Computed values

crystal & space group & system & method & remark & result \\
\hline
tetragonal InAlP$_2$ & P$\bar{4}$m2 & +1.6% isotropic strain within the (001) plane & GFN1-xTB (tight binding) & - & strain energy per atom 3.118 meV/atom; mean biaxial stress (tension positive) 1.289 GPa \\
MoS$_2$ & - & free-standing 2D crystal, +1.6% in-plane uniaxial strain perpendicular to the shortest lattice vector, other dimensions fixed & non-SCC DFTB+LJ (tight binding) & - & strain energy per atom 3.844 meV/atom; σ$_{2D}$ (uniaxial, tensile positive) 2.461 N/m \\
trigonal Mg$_2$SSe & P3m1 & uniaxial strain ∥ [0001]: +1% & SevenNet-l3i5+D3(BJ) (machine-learned potential) & - & strain energy per atom 0.418 meV/atom; axial stress under uniaxial loading (tensile positive) 0.568 GPa \\
orthorhombic K$_4$PbI$_6$ & Pbam & uniaxial strain ∥ [001]: +3% & PBEsol & - & strain energy per atom 2.134 meV/atom; axial stress under uniaxial loading (tensile positive) 0.568 GPa \\
monoclinic Zr$_4$V$_4$W$_3$Re & C2/m & uniaxial strain ∥ [100]: +2% & PET-OMat-S (machine-learned potential) & - & strain energy per atom 2.317 meV/atom; axial stress under uniaxial loading (tensile positive) 2.206 GPa \\
hexagonal NaBeSb & P6$_3$/mmc & -2.4% isotropic strain within the (0001) plane & PBEsol & - & strain energy per atom 14.22 meV/atom; mean biaxial stress (tension positive) -4.181 GPa \\
monoclinic Ag$_3$Cu$_3$Sn$_2$ & Pm & -3% isotropic strain within the (001) plane & MACE-MPA-0 (machine-learned potential) & - & strain energy per atom 9.894 meV/atom; mean biaxial stress (tension positive) -2.934 GPa \\
monoclinic Sb$_2$O$_5$ & P2$_1$/c & -0.8% isotropic strain within the (100) plane & PET-MAD-S 1.6 (machine-learned potential) & - & strain energy per atom 1.596 meV/atom; mean biaxial stress (tension positive) -2.776 GPa \\
tetragonal Ca$_2$CuO$_2$Cl$_2$ & I4/mmm & sheared by +3.6% between the [110] and [001] axes & MACE-MPA-0 (machine-learned potential) & - & strain energy per atom 1.581 meV/atom; tangential stress 0.834 GPa \\
monoclinic Si$_5$C$_3$ & Pm & uniaxial strain ∥ [100]: +1% & PET-MAD-S 1.6 (machine-learned potential) & - & strain energy per atom 1.044 meV/atom; axial stress under uniaxial loading (tensile positive) 2.804 GPa \\
trigonal InGa$_7$Se$_8$ & P3m1 & -3% isotropic strain within the (0001) plane & MACE-MPA-0+D3(BJ) (machine-learned potential) & - & strain energy per atom 15.98 meV/atom; mean biaxial stress (tension positive) -3.643 GPa \\
orthorhombic TiTa & Cmmm & +2% isotropic strain within the (001) plane & SevenNet-0 (machine-learned potential) & - & strain energy per atom 2.459 meV/atom; mean biaxial stress (tension positive) 1.305 GPa \\
monoclinic FeCo$_2$NiB$_2$ & Cm & sheared by +2.4% between the [010] and [100] axes & PET-OMat-S (machine-learned potential) & - & strain energy per atom 1.708 meV/atom; tangential stress 2.600 GPa \\
monoclinic K$_3$TaNb$_2$O$_9$ & Cm & +3% isotropic strain within the (001) plane & PBEsol & - & strain energy per atom 11.50 meV/atom; mean biaxial stress (tension positive) 4.749 GPa \\
orthorhombic RhCoAs & Pnma & +3.6% [010] uniaxial strain, lateral dimensions fixed & MACE-MPA-0 (machine-learned potential) & - & strain energy per atom 15.93 meV/atom; axial stress under uniaxial loading (tensile positive) 10.12 GPa \\
HgS & P63mc & +2.25% shear strain between [11-20] and [1-100] & PBEsol & - & strain energy per atom 0.540 meV/atom; tangential stress 0.312 GPa \\
orthorhombic Sc$_6$InN$_7$ & Immm & -4.5% [010] uniaxial strain, lateral dimensions fixed & PBE & doubtful & strain energy per atom 32.07 meV/atom \\
thortveitite-type Mg2As2O7 & C2/m & +1% uniaxial strain along [100] & PBE & - & strain energy per atom 0.277 meV/atom; axial stress under uniaxial loading (tensile positive) 0.928 GPa \\
PbSn & R-3m & +1.5% biaxial strain in the (10-10) plane & PBEsol & doubtful & strain energy per atom 0.636 meV/atom \\
tetragonal Ga$_2$PSb & P$\bar{4}$m2 & +1% isotropic strain within the (001) plane & PBEsol & - & strain energy per atom 1.587 meV/atom; mean biaxial stress (tension positive) 1.045 GPa \\
WSSe & - & free-standing 2D crystal, both in-plane lattice constants changed by -1% & PBEsol & - & strain energy per atom 3.289 meV/atom; mean normal membrane stress (tension positive) -1.728 N/m \\
R8 Si & R$\bar{3}$ & -2% isotropic strain within the (0001) plane & PBE & - & strain energy per atom 9.142 meV/atom; mean biaxial stress (tension positive) -4.063 GPa \\
wurtzite ZnS & - & (10$\bar{1}$0) biaxial strain, ε$_∥$ = +2%, ε$_⊥$ = 0 & PET-OMat-S (machine-learned potential) & - & strain energy per atom 8.024 meV/atom; mean biaxial stress (tension positive) 2.995 GPa \\
orthorhombic Sn$_2$GeSi & Pmm2 & +0.75% isotropic strain within the (100) plane & GFN1-xTB (tight binding) & - & strain energy per atom 1.050 meV/atom; mean biaxial stress (tension positive) 0.682 GPa \\
trigonal WMo$_3$SeTe$_7$ & P3m1 & uniaxial strain ∥ [11$\bar{2}$0]: +1.5% & rev-vdW-DF2 & - & strain energy per atom 1.979 meV/atom; axial stress under uniaxial loading (tensile positive) 1.739 GPa \\
Ti4SeS7 & - & sheet, -0.75% uniaxial strain along a shortest lattice vector & MACE-MPA-0 (machine-learned potential) & - & strain energy per atom 0.495 meV/atom; σ$_{2D}$ (uniaxial, tensile positive) -0.618 N/m \\
orthorhombic Y$_2$GaSn$_2$As & Amm2 & uniaxial strain ∥ [100]: -1.6% & PBE & doubtful & strain energy per atom 1.853 meV/atom \\
monoclinic TaNb$_5$N$_6$ & C2/m & -1% isotropic strain within the (001) plane & PET-MAD-S 1.6 (machine-learned potential) & - & strain energy per atom 3.932 meV/atom; mean biaxial stress (tension positive) -5.874 GPa \\
GeO$_{8}$SnTi$_{2}$ & Pmmm & uniaxial strain ε = +0.8% along [001] & PBE+U & doubtful: it includes the strain energy of another functional's geometry & strain energy per atom -2.807 meV/atom \\
orthorhombic SnSi$_3$C$_2$Ge$_2$ & Pmm2 & uniaxial strain ∥ [010]: -0.75% & PET-OMAD-S (machine-learned potential) & doubtful: it relaxed to a cell whose proportions differ from the given one's by over 8% & strain energy per atom 0.347 meV/atom; axial stress under uniaxial loading (tensile positive) -0.886 GPa \\
GeSiO4 & P21/c & +1% uniaxial strain along [001] & PET-OMAD-S+D3(BJ) (machine-learned potential) & - & strain energy per atom 0.831 meV/atom; axial stress under uniaxial loading (tensile positive) 3.170 GPa \\
tetragonal LaFe$_2$P$_2$ & I4/mmm & -1.6% isotropic strain within the (001) plane & PBE & doubtful & strain energy per atom 6.264 meV/atom \\